Simulation summary

r2SCAN+rVV10 gives the W monomer on Ta(110) with a quarter of the first-layer atoms replaced by Ge (remark: probably depends on the cell's size; the clean slab's structure differs between functionals; the added element's arrangement is assumed) a distance to the nearest Ta atom (at the easiest hop's saddle) of 2.36 Å, a height above the clean surface's outermost atom (at the easiest hop's saddle) of 1.79 Å, a Bader charge (at the easiest hop's saddle) of -0.49 e and a magnitude of its Hirshfeld spin moment (at the easiest hop's saddle) of 0.50 μB.